With Buckingham (force field), we obtain for titania-II (-3% axial strain in the [010] direction) an energy relative to the unstrained cell of 6.809 meV/atom and a uniaxial stress, positive in tension of -7.318 GPa.

Calculations on Mn$_{2}$Ni$_{5}$Pt in P4/mmm, #123 (-3% axial strain in the [100] direction) with PET-OMat-S (machine-learned potential) yield an energy relative to the unstrained cell of 4.931 meV/atom and a uniaxial stress, positive in tension of -4.255 GPa.

With PET-OMat-S (machine-learned potential), we obtain for wolframite nickel(II) tungstate (-2.4% axial strain in the [001] direction) an energy relative to the unstrained cell of 4.508 meV/atom and a uniaxial stress, positive in tension of -5.322 GPa.

Calculations on N$_{3}$NbTa$_{2}$ in P$\bar{6}$, #174 (under biaxial strain of -1.2% in the (0001) plane) with PET-OMat-S (machine-learned potential) yield an energy relative to the unstrained cell of 6.705 meV/atom and a mean in-plane stress, positive in tension of -7.870 GPa.

With MACE-MPA-0 (machine-learned potential), we obtain for Ba$_{3}$O$_{7}$Ru$_{2}$ in I4/mmm, #139 (+1% axial strain in the [001] direction) an energy relative to the unstrained cell of 0.554 meV/atom and a uniaxial stress, positive in tension of 1.174 GPa.

With DFT-PBEsol, we obtain for rutile germania ([100]–[001] shear strain: +6.75%) an energy relative to the unstrained cell of 19.05 meV/atom and a shear stress of 9.492 GPa.

Calculations on AlNiTi in Amm2, #38 (+3% axial strain in the [010] direction) with MEAM (force field) yield an energy relative to the unstrained cell of 5.455 meV/atom and a uniaxial stress, positive in tension of 4.334 GPa.

Calculations on AlIn$_{2}$PSb$_{2}$ in Cm, #8 (under biaxial strain of +1.6% in the (001) plane) with DFT-PBE yield an energy relative to the unstrained cell of 3.731 meV/atom and a mean in-plane stress, positive in tension of 1.214 GPa.